DFT results

According to OFR2, the point defect $\mathrm{Ir_{Li}}^{0}$ in IrLi$_{6}$KO$_{6}$ [R-3m] (pure-element reservoirs, 28-atom supercell) (remark: doubtful: it includes the strain energy of another functional's geometry) has an E$_{form}$ of 4.85 eV.

According to PBEsol+DMFT, the RhLaSi (0 0 1) surface [P2$_{1}$3] (9.5 Å thick layer) has a largest local d moment surviving at long times in the paramagnet of 0.047 Bohr magnetons, a largest instantaneous d-shell magnetic moment of 1.177 Bohr magnetons and a quasiparticle mass enhancement 1/Z of 1.030.

At the HSE06 level, the (010) surface of PdAgS4 [P2/c] (3.9 Å film) shows a theoretical band gap of 0.00 eV.

At the PBEsol level, Sb substituting for Te (site 3 of 4) in Cd3SeTe2 [Cm] (1 in 12) shows a theoretical widest gap in the density of states around E$_{F}$ of 0.298 eV and a theoretical occupied-unoccupied gap of 0.000 eV.

At the r²SCAN level, the SnNi$_{2}$ (11-20) surface [P6$_{3}$/mmc] (8.5 Å thick layer) shows a surface energy σ of 1.29 J/m².

According to r2SCAN+rVV10, Ti3Al7 [C2/m] (remark: doubtful: it includes the strain energy of another functional's geometry) has a ΔE$_{f}$ of -0.45 eV per atom.

According to r2SCAN+D3(BJ), a neutral Zn vacancy in PtZn3 [Pm-3m] (32-atom cell, Zn-rich) has an E$_{form}$ of 0.96 eV.

According to MACE-MPA-0 (machine-learned potential), BaLaCuS3 [P21/m] has a B$_{0}$ of 47 GPa.

At the PBEsol+DMFT level, Rb2VCl4Br2 [I4/mmm] shows a largest local d moment surviving at long times in the paramagnet of 1.084 Bohr magnetons and a largest instantaneous d-shell magnetic moment of 1.691 Bohr magnetons.

At the M06-SX level, the point defect $\mathrm{Sr_{K}}$ in HgKRbTe [F-43m] (1 in every 8 substituted) (remark: doubtful) shows a total magnetic moment per cell of 1 Bohr magnetons.

According to r2SCAN+D4, Na$_{3}$Sr$_{3}$Sb$_{2}$Bi [P-62m] has a cell volume per atom of 32.1 Å3/atom.

According to HSEsol, the NiTaGe (0 0 1) surface [Pnma] (7.1 Å thick layer) has a theoretical band gap of 0.00 eV.

According to r²SCAN, Au$_{2}$Ca$_{3}$Sr$_{4}$ [C2/m] has a DOS within ~0.4 eV of E$_{F}$ of 0.904 states/eV per atom.

At the PBEsol level, the point defect $\mathrm{B_{N}}$ (next to 4 Hf, 1 Mo and 1 Ti) in MoTiHf$_{2}$N$_{2}$ [Amm2] (1 in every 8 substituted) shows a DOS within ~0.4 eV of E$_{F}$ of 0.545 states/eV per atom.

At the HISS level, the point defect $\mathrm{Ga_{Al}}$ in Al$_{2}$AsSb [I-42d] (1 in every 20 substituted) shows a theoretical widest gap in the density of states around E$_{F}$ of 2.094 eV and a theoretical occupied-unoccupied gap of 2.094 eV.

At the r2SCAN+D3(BJ) level, the point defect $\mathrm{Ta_{Ga}}$ in beta-GaS [P6$_{3}$/mmc] (1 in every 16 substituted) shows a total magnetic moment per cell of 2 Bohr magnetons and a largest local magnetic moment (spin contribution) of 0.929 Bohr magnetons.